DFT results

[r2SCAN with a full core hole] amorphous Ga-Zn mixed oxide with a molar Ga-to-Zn ratio of 1:2, O atom (neighbours Ga at 1.88 Å (which has 4 O), Zn at 1.95 Å (4 O), Zn at 1.99 Å (4 O)), pristine structure from quench run 2, 1 eV line broadening, absolute energy scale set by the measured peak of ZnO (remark: such values missed their lab check; a learned potential made the glass): onset of the O K-edge absorption (where the cross-section reaches 0.25 Mb) = 531.98 eV, centroid of the O K-edge absorption (over 528 to 548 eV) = 538.53 eV, peak energy of the O K-edge absorption (1st of 4 peaks) = 533.9 eV, peak energy of the O K-edge absorption (2nd of 4 peaks) = 536.4 eV, peak energy of the O K-edge absorption (3rd of 4 peaks) = 543.2 eV, peak energy of the O K-edge absorption (4th of 4 peaks) = 546.1 eV
[r2SCAN with half a core hole] amorphous InGaZnO₄ quenched at 3 K/ps, O atom (neighbours Zn at 1.96 Å (which has 5 O), Zn at 2.01 Å (4 O), Zn at 2.09 Å (4 O), In at 2.13 Å (5 O)), pristine structure from quench run 7, 1 eV line broadening, absolute energy scale set by the measured peak of ZnO (remark: such values missed their lab check; a learned potential made the glass): onset of the O K-edge absorption (where the cross-section reaches 0.25 Mb) = 532.01 eV, centroid of the O K-edge absorption (over 528 to 548 eV) = 538.59 eV, peak energy of the O K-edge absorption (1st of 4 peaks) = 534.7 eV, peak energy of the O K-edge absorption (2nd of 4 peaks) = 537.4 eV, peak energy of the O K-edge absorption (3rd of 4 peaks) = 540.2 eV, peak energy of the O K-edge absorption (4th of 4 peaks) = 545.6 eV
[r2SCAN with half a core hole] In-Ga-Zn oxide (amorphous, 1:4:1 metal atomic ratio), O atom (neighbours Ga at 1.90 Å (which has 4 O), Ga at 1.93 Å (5 O), Ga at 2.01 Å (5 O), Zn at 2.05 Å (4 O); 2.34 Å from the defect) at an O vacancy (charge 0; the missing O was bonded to 1 In, 1 Ga and 2 Zn; nearest metals Zn at 1.7 Å, In at 1.7 Å, Zn at 1.8 Å, Ga at 2.4 Å and Ga at 3.6 Å), broadened by 1 eV, energy scale aligned to the experimental peak of ZnO (remark: such values missed their lab check; a learned potential made the glass): onset of the O K-edge absorption (where the cross-section reaches 0.25 Mb) = 532.91 eV, centroid of the O K-edge absorption (over 528 to 548 eV) = 539.52 eV, peak energy of the O K-edge absorption (1st of 4 peaks) = 535.2 eV, peak energy of the O K-edge absorption (2nd of 4 peaks) = 537.1 eV, peak energy of the O K-edge absorption (3rd of 4 peaks) = 541.8 eV, peak energy of the O K-edge absorption (4th of 4 peaks) = 544.4 eV
[r2SCAN with a full core hole] In-Ga-Zn oxide (amorphous, 2:3:1 metal atomic ratio), O atom (neighbours Ga at 1.92 Å (which has 4 O), Ga at 1.93 Å (4 O), Zn at 2.22 Å (4 O), Zn at 2.25 Å (4 O); 1.72 Å from the defect) at an O vacancy (charge +2; the missing O was bonded to 2 Ga and 1 Zn; nearest metals Ga at 2.0 Å, Zn at 2.1 Å, Zn at 2.7 Å, Ga at 3.2 Å and Ga at 3.2 Å), broadened by 1 eV, energy scale aligned to the experimental peak of ZnO (remark: such values missed their lab check; a learned potential made the glass; includes a lasting rearrangement of the glass): onset of the O K-edge absorption (where the cross-section reaches 0.25 Mb) = 532.54 eV, centroid of the O K-edge absorption (over 528 to 548 eV) = 538.17 eV, peak energy of the O K-edge absorption (1st of 2 peaks) = 533.9 eV, peak energy of the O K-edge absorption (2nd of 2 peaks) = 536.6 eV